Simulation summary

r²SCAN (VASP, unrelaxed, k points: 4, spin orbit: False) run on substitutional phosphorus impurity at the amorphous-Pt₀.₅₀Si₀.₅₀-on-Si contact (sample 3, atomic plane 1, Si site 1, first shell of 2 Pt and 2 Si) finished: E_seg (bulk → site) = -0.85 eV, n-SBH change = -0.178 eV
PET-MAD (a learned potential) run on phosphorus diffusion via the O–Si⁴⁺–O path around site 5 (∠Si–O–Si = 129° and 154°) in Si(110)/SiO₂ interface model C strained by +2.4% finished: formation energy (reference: atom in c-Si) = 3.74 eV, hop reaction energy (EFS − EIS) = -0.697 eV
r²SCAN run on S-decorated Mo Σ5(310) grain boundary (one S atom in each of interstitial voids 1 and 2) finished: segregation energy normalised per defect = -2.45 eV, GB expansion eGB = 1.89 Å, specific resistance = 2.292 fΩ m²
OrbMol (a learned potential, on PBE0 structures) run on reaction in which Si(OH)₂ inserts into the bond between H₃Si and fluorine finished: complex binding energy = 8.28 kJ/mol, barrier to insertion = 67.55 kJ/mol, energy change of the reaction = -138.74 kJ/mol
the mean of r²SCAN and BEEF-vdW run on oxygen on two atomic layers of rhodium supported on the (0001) face of osmium finished: adsorption energy of atomic oxygen at 1/4 monolayer coverage = -2.21 eV, differential O adsorption energy from 1/4 to 1/2 ML = -1.54 eV, O adsorption energy (θ = 1/2 → 1 ML) = -0.881 eV, E(swapped) − E(unswapped) for the top two layers under oxygen = 0.00 eV per atom
HSE06 with spin–orbit coupling run on P substituting for Ge in plane 3 (site 4, 3 Ge and 1 Si neighbors) at the a-Ti₀.₅₀(Si,Ge)0.50/Si₀.₅Ge₀.₅ interface, sample 4 finished: E_seg (bulk → site) = -0.494 eV, n-SBH change = -0.390 eV
PET-MAD (a learned potential) run on Σ3(112) Mo bicrystal with O inserted at grain-boundary interstitial site 2 (2× supercell) finished: segregation energy normalised per defect = -1.00 eV, GB energy = -0.0718 J/m², GB expansion eGB = 0.301 Å
PET-MAD (a learned potential, unrelaxed) run on As-doped a-Ti₀.₅₀(Si,Ge)0.50/Si₀.₅Ge₀.₅ interface (sample 7, dopant on Si site 8 of the film, next to 3 Ti, 1 Ge and 1 Si) finished: E_seg (bulk → site) = -0.901 eV
PET-MAD (a learned potential) run on Σ5(210) Rh grain boundary with B at interstitial site 1 and P at the loose substitutional site finished: segregation energy normalised per defect = -1.31 eV, GB expansion eGB = 1.41 Å
LDA (SIESTA, unrelaxed, basis: double-ζ polarised) run on Cu Σ5(310) GB + C_i (site 2) + Cu vacancy (loose site) finished: specific resistance = 1.019 fΩ m²
r²SCAN (VASP, relaxed) run on amorphous Ti₀.₅₀(Si,Ge)0.50 contact to Si₀.₅Ge₀.₅ with Ge replaced by S in the film (site 10 of wide sample 3, neighbors: 6 Ti, 1 Ge) finished: E_seg (bulk → site) = -3.51 eV, n-SBH change = 0.0351 eV, ΔV (doped − undoped) = -3.23 Å^3
a tunnelling model on r²SCAN (VASP, relaxed) run on B substituting for Si in plane 5 (site 1, 4 Si neighbors) at the a-Ti₀.₅₀Si₀.₅₀/Si interface, sample 23 finished: common logarithm of the specific contact resistance ρc in Ω·cm² = -9.45